First-principles data

Task: estimate the DFT-PBEsol result for Ca3Ce3Sn2 (Pmmm).
Answer: energy of formation -0.3 eV/atom

Q: What does SevenNet-0 (machine-learned potential) give for ThPd2H2 (P6/mmm) (remark: doubtful: it relaxed to a cell whose proportions differ from the given one's by over 8%)?
A: The energy of formation is -0.7 eV/atom.

Task: estimate the DFT-PBE result for InGaAlP3 (Imm2) (+3% biaxial strain in the (001) plane, other dimensions held).
Answer: hole mass (harmonic mean over directions) 0.189 m_e, energy relative to the unstrained cell 19.39 meV/atom and mean in-plane stress, positive in tension 4.250 GPa

Task: estimate the DFT (LDA) result for MnS (P4/nmm) (at p = 2 GPa).
Answer: net moment 0.5 μB/atom